a-In-Zn-O (cation ratio In:Zn = 1:1), In atom (bonded to 6 O at 2.10 to 2.36 Å), melt-quench model no. 1, without defects by LAK on r²SCAN geometries (remark: such values missed their lab check, which had only other elements; a learned potential made the glass; the sign means little, as η is near 1) → ¹¹⁵In NQCC (C_Q) 155 MHz
amorphous InGaZnO_x (In/Ga/Zn molar ratio 10/1/1), In atom (bonded to 6 O; to 4 O without the defect; 2.56 Å from the defect) at interstitial H (charge -1; as a hydroxyl; nearest metals Zn at 2.5 Å, In at 2.6 Å, In at 2.6 Å, In at 3.0 Å and In at 3.3 Å) by LAK on r²SCAN geometries (remark: such values missed their lab check, which had only other elements; a learned potential made the glass; it may ionize in a larger cell; metals trap two of the electrons, and in HSE06 such forms are almost never as stable as charge +1) → ¹¹⁵In NQCC (C_Q) 374 MHz
amorphous InGaZnO_x (In/Ga/Zn molar ratio 5/1/3), In atom (bonded to 5 O; to 6 O without the defect; 3.76 Å from the defect) at an O vacancy (charge +2; the missing O was bonded to 1 Ga and 2 Zn; nearest metals Zn at 2.4 Å, Ga at 2.5 Å, Zn at 2.7 Å, Zn at 3.0 Å and Zn at 3.4 Å) by DFT (r2SCAN) (remark: such values missed their lab check, which had only other elements; a learned potential made the glass; includes a lasting rearrangement of the glass) → ¹¹⁵In NQCC (C_Q) 317 MHz, η (EFG) 0.38
amorphous In-Ga-Zn oxide (In:Ga:Zn = 2:1:3), In atom (bonded to 5 O at 2.07 to 2.20 Å) (the higher in coupling of 2 such), defect-free, quenched sample 2 by DFT (r2SCAN) (remark: such values missed their lab check, which had only other elements; a learned potential made the glass) → ¹¹⁵In NQCC (C_Q) 179 MHz, η (EFG) 0.66
amorphous InGaZnO4 quenched at 3 K/ps, In atom (bonded to 6 O at 2.09 to 2.55 Å), melt-quench model no. 7, without defects by HSE06 on r²SCAN geometries (remark: such values missed their lab check, which had only other elements; a learned potential made the glass) → ¹¹⁵In NQCC (C_Q) 284 MHz
glassy In2O3, In atom (bonded to 5 O at 2.09 to 2.19 Å), melt-quench model no. 3, without defects by HSE06 on r²SCAN geometries (remark: such values missed their lab check, which had only other elements; a learned potential made the glass) → ¹¹⁵In NQCC (C_Q) 144 MHz
amorphous InGaZnO_x (In/Ga/Zn molar ratio 3/1/1), In atom (bonded to 6 O at 2.12 to 2.45 Å), melt-quench model no. 2, without defects by DFT (r2SCAN) (remark: such values missed their lab check, which had only other elements; a learned potential made the glass; the sign means little, as η is near 1) → ¹¹⁵In NQCC (C_Q) -179 MHz, η (EFG) 0.91
amorphous In-Ga-Zn oxide (In:Ga:Zn = 4:1:1), In atom (bonded to 5 O; 3.90 Å from the defect) at interstitial H (charge -1; as a hydroxyl; nearest metals In at 2.3 Å, Zn at 2.4 Å, In at 2.6 Å, In at 2.7 Å and In at 3.4 Å) by HSE06 on r²SCAN geometries (remark: such values missed their lab check, which had only other elements; a learned potential made the glass; it may ionize in a larger cell; metals trap two of the electrons, and in HSE06 such forms are almost never as stable as charge +1; includes a lasting rearrangement of the glass) → ¹¹⁵In NQCC (C_Q) -217 MHz
amorphous InGaZnO_x (In/Ga/Zn molar ratio 2/1/1), In atom (bonded to 5 O; to 6 O without the defect; 2.52 Å from the defect) at an O vacancy (charge +2; the missing O was bonded to 4 In; nearest metals In at 2.1 Å, In at 2.5 Å, In at 2.6 Å, In at 2.7 Å and Zn at 3.6 Å) by LAK on r²SCAN geometries (remark: such values missed their lab check, which had only other elements; a learned potential made the glass) → ¹¹⁵In NQCC (C_Q) 319 MHz
amorphous InGaZnO_x (In/Ga/Zn molar ratio 1/1/4), In atom (bonded to 5 O; 2.48 Å from the defect) at an O vacancy holding two H (charge 0; as two H on metals; the missing O was bonded to 4 Zn; nearest metals Zn at 1.9 Å, Zn at 2.0 Å, Zn at 2.1 Å, Zn at 2.1 Å and Zn at 3.7 Å) by LAK on r²SCAN geometries (remark: such values missed their lab check, which had only other elements; a learned potential made the glass; includes a lasting rearrangement of the glass) → ¹¹⁵In NQCC (C_Q) 189 MHz
amorphous InGaZnO_x (In/Ga/Zn molar ratio 5/1/6), In atom (bonded to 6 O; 2.66 Å from the defect) at an O vacancy holding one H (charge -1; as H on metal; the missing O was bonded to 2 In and 2 Zn; nearest metals Zn at 1.8 Å, In at 2.0 Å, Zn at 2.3 Å, In at 2.7 Å and In at 3.7 Å) by LAK on r²SCAN geometries (remark: such values missed their lab check, which had only other elements; a learned potential made the glass; it may ionize in a larger cell; metals trap two of the electrons, and in HSE06 such forms are almost never as stable as charge +1) → ¹¹⁵In NQCC (C_Q) 223 MHz
amorphous InGaZnO_x (In/Ga/Zn molar ratio 1/1/2), In atom (bonded to 5 O; 3.80 Å from the defect) at interstitial H (charge -1; as H on metal; nearest metals Zn at 1.7 Å, In at 2.0 Å, Zn at 2.5 Å, Ga at 3.1 Å and Zn at 3.1 Å) by DFT (r2SCAN) (remark: such values missed their lab check, which had only other elements; a learned potential made the glass; usually not the lowest form at this charge; the sign means little, as η is near 1) → ¹¹⁵In NQCC (C_Q) 183 MHz, η (EFG) 0.96
amorphous In-Ga oxide (In:Ga = 1:2), In atom (bonded to 5 O at 2.06 to 2.34 Å), defect-free, quenched sample 1 by DFT (r2SCAN) (remark: such values missed their lab check, which had only other elements; a learned potential made the glass) → ¹¹⁵In NQCC (C_Q) -171 MHz, η (EFG) 0.43
a-In-Zn-O (cation ratio In:Zn = 1:3), In atom (bonded to 5 O; 2.20 Å from the defect) at an O vacancy (charge +2; the missing O was bonded to 2 In and 2 Zn; nearest metals In at 2.2 Å, Zn at 2.5 Å, Zn at 2.5 Å, In at 2.7 Å and In at 3.2 Å) by LAK on r²SCAN geometries (remark: such values missed their lab check, which had only other elements; a learned potential made the glass) → ¹¹⁵In NQCC (C_Q) 258 MHz
amorphous In-Ga oxide (In:Ga = 3:1), In atom (bonded to 6 O; 3.86 Å from the defect) at interstitial H (charge +1; as a hydroxyl; nearest metals In at 2.5 Å, In at 2.7 Å, In at 2.7 Å, In at 2.9 Å and In at 3.0 Å) by DFT (r2SCAN) (remark: such values missed their lab check, which had only other elements; a learned potential made the glass; includes a lasting rearrangement of the glass) → ¹¹⁵In NQCC (C_Q) -135 MHz, η (EFG) 0.19
a-In-Ga-O (cation ratio In:Ga = 2:1), In atom (bonded to 6 O at 2.10 to 2.43 Å) (the higher in coupling of 2 such), melt-quench model no. 1, without defects by DFT (r2SCAN) (remark: such values missed their lab check, which had only other elements; a learned potential made the glass) → ¹¹⁵In NQCC (C_Q) -169 MHz, η (EFG) 0.68
amorphous In-Ga-Zn oxide (In:Ga:Zn = 1:3:2), In atom (bonded to 5 O; to 6 O without the defect; 2.44 Å from the defect) at an O vacancy holding one H (charge -1; as H on metal; the missing O was bonded to 1 In, 1 Ga and 1 Zn; nearest metals Zn at 1.5 Å, Ga at 1.6 Å, In at 2.4 Å, Ga at 3.1 Å and Zn at 3.3 Å) by DFT (r2SCAN) (remark: such values missed their lab check, which had only other elements; a learned potential made the glass; the structure isn't a minimum in HSE06; metals trap two of the electrons, and in HSE06 such forms are almost never as stable as charge +1) → ¹¹⁵In NQCC (C_Q) -203 MHz, η (EFG) 0.50
a-In-Ga-O (cation ratio In:Ga = 1:1), In atom (bonded to 7 O; to 6 O without the defect; 3.18 Å from the defect) at interstitial H (charge +1; as a hydroxyl; nearest metals In at 2.7 Å, In at 2.7 Å, In at 2.9 Å, Ga at 2.9 Å and In at 3.0 Å) by DFT (r2SCAN) (remark: such values missed their lab check, which had only other elements; a learned potential made the glass) → ¹¹⁵In NQCC (C_Q) -188 MHz, η (EFG) 0.19
amorphous In-Zn oxide (In:Zn = 2:1), In atom (bonded to 5 O; 3.58 Å from the defect) at an O vacancy holding one H (charge -1; as H on metal; the missing O was bonded to 3 In; nearest metals In at 1.5 Å, In at 2.1 Å, In at 2.4 Å, Zn at 2.4 Å and In at 3.6 Å) by LAK on r²SCAN geometries (remark: such values missed their lab check, which had only other elements; a learned potential made the glass; it may ionize in a larger cell; metals trap two of the electrons, and in HSE06 such forms are almost never as stable as charge +1; includes a lasting rearrangement of the glass) → ¹¹⁵In NQCC (C_Q) 314 MHz
amorphous InGaZnO_x (In/Ga/Zn molar ratio 1/2/1), In atom (bonded to 6 O; 3.76 Å from the defect) at an O vacancy holding one H (charge +1; as H on metal; the missing O was bonded to 3 Ga; nearest metals Ga at 1.9 Å, Ga at 2.3 Å, Ga at 2.3 Å, Zn at 2.5 Å and Ga at 3.4 Å) by LAK on r²SCAN geometries (remark: such values missed their lab check, which had only other elements; a learned potential made the glass) → ¹¹⁵In NQCC (C_Q) 199 MHz
amorphous In-Zn oxide (In:Zn = 5:1), In atom (neighbours O at 2.12, 2.15, 2.20, 2.21 and 2.30 Å; nearest metal In at 3.16 Å; 3.34 Å from the defect) at an O vacancy (charge +2; the missing O was bonded to 3 In; nearest metals In at 2.0 Å, In at 2.3 Å, In at 2.7 Å, In at 3.2 Å and In at 3.3 Å) by DFT (r2SCAN) (remark: such values missed their lab check, which had only other elements; a learned potential made the glass) → ¹¹⁵In NQCC (C_Q) -230 MHz, η (EFG) 0.64
amorphous InGaZnO_x (In/Ga/Zn molar ratio 2/1/2), In atom (bonded to 5 O; 3.08 Å from the defect) at interstitial H (charge +1; as a hydroxyl; nearest metals In at 2.5 Å, Zn at 2.7 Å, In at 2.8 Å, Ga at 2.9 Å and In at 3.1 Å) by LAK on r²SCAN geometries (remark: such values missed their lab check, which had only other elements; a learned potential made the glass) → ¹¹⁵In NQCC (C_Q) 171 MHz
amorphous InGaZnO_x (In/Ga/Zn molar ratio 3/1/2), In atom (bonded to 5 O; 3.96 Å from the defect) at interstitial H (charge -1; as H on metal; nearest metals Zn at 1.6 Å, Zn at 1.7 Å, Ga at 3.1 Å, In at 3.3 Å and In at 3.3 Å) by DFT (r2SCAN) (remark: such values missed their lab check, which had only other elements; a learned potential made the glass; usually not the lowest form at this charge) → ¹¹⁵In NQCC (C_Q) 328 MHz, η (EFG) 0.15
amorphous InGaZnO_x (In/Ga/Zn molar ratio 4/2/3), In atom (bonded to 5 O; 3.21 Å from the defect) at an O vacancy (charge 0; the missing O was bonded to 1 In, 1 Ga and 1 Zn; nearest metals Ga at 1.5 Å, In at 1.7 Å, Zn at 2.3 Å, In at 3.2 Å and Zn at 3.4 Å) by LAK on r²SCAN geometries (remark: such values missed their lab check, which had only other elements; a learned potential made the glass; the sign means little, as η is near 1) → ¹¹⁵In NQCC (C_Q) 133 MHz